1. amorphous InGaZnO4, In atom (neighbours O at 1.98, 2.08, 2.10 and 2.10 Å; nearest metal Ga at 3.16 Å; 2.65 Å from the defect) at an O vacancy (charge +1; the missing O was bonded to 2 In and 2 Ga; nearest metals In at 2.0 Å, Ga at 2.1 Å, Ga at 2.3 Å, In at 2.6 Å and Zn at 2.9 Å): HSE06 on r2SCAN geometries (remark: a learned potential made the glass; it may ionize in a larger cell; this form is never the stable one in HSE06) s-projected atomic spin population (PAW sphere) 0.007 electrons, p-projected spin density integrated over the atomic PAW sphere 0.002 electrons, on-site d spin population (PAW sphere) 0.001 electrons
2. amorphous SiO2 surface with an OH density of 4.1 nm⁻², reaction C3H9Si* + NH3 → C3H11NSi + H* at a full inhibitor layer of (dimethylamino)trimethylsilane (bound by SiMe3(NMe2) + H* → SiC3H9* + C2H7N; 2.8 per nm²), 1.45 nm² cell, gas at 10 Pa: transition-state theory on r2SCAN+rVV10 (remark: this method missed its lab check on layers' densities and losses; one patch of a glass that a learned potential made; the loss may only thin the layer; the slab has a lower form) log10 of the net rate per site in s⁻¹ at 150 °C, for this reaction in the absence of competing ones -11.5, log10 of the net rate per site in s⁻¹ at 250 °C, for this reaction in the absence of competing ones -9.3, log10 of the net rate per site in s⁻¹ at 350 °C, for this reaction in the absence of competing ones -7.8, log10 of the net rate per site in s⁻¹ at 450 °C, for this reaction in the absence of competing ones -6.7
3. clean Ru(0001) surface, surface Ru atom (bonded to 9 Ru, and to Zn of the adsorbate; level with the adsorbate-free surface's top heavy atom; one of 3 alike) beside the adsorbed product of the step ZnEt2 → ZnEt* + Et*, coverage 0.99 per nm²: PBEsol ΔSCF on r2SCAN+rVV10 geometries (remark: its lab check passed, but had no case like this; the product may have lower forms) Ru 3d5/2 core-electron binding energy (CEBE) from EF on a scale anchored to one measured line 279.64 eV, XPS chemical shift of Ru 3d5/2 from the substrate component -0.36 eV
4. a free-standing (010) film of 5 cation layers cut from polar orthorhombic (Pca21) HfO2, polar axis c, bare: r2SCAN on r2SCAN+rVV10 geometries (remark: not checked against measurements) ΔE_bulk of the parent phase relative to the m-phase (P21/c) 61.7 meV per cation